First-principles data

InAlTe2 (R3m), (11-20) surface, 10.1 Å film
functional: r²SCAN+SOC
ionization potential: 4.82 eV

Mg2Eu, (10-10) slab, ca. 11 Å thick, outermost europium exchanged for strontium
functional: DFT (PBEsol)
net magnetization: 1.23 μ_B/atom

Gd2BiO2 (I4/mmm), Ce substituting for Gd, 25% Ce
functional: DFT (PBEsol)
remark: doubtful
spin polarization ratio near the Fermi energy: 4.29 %

MnFe6Al5, (010) slab, slab thickness ca. 12 Å, Miller indices {110} in the underlying cubic lattice, Ga substitution at the outermost Al positions
functional: DFT (PBEsol)
avg. NN distance rNN: 2.421 Å
distance between the outermost atomic planes: 10.53 Å
distance from a substituted site to the nearest host atom in the film: 2.469 Å